[rev-vdW-DF2] FeNbSe4 (P-6m2): ΔH_f = -0.55 eV atom⁻¹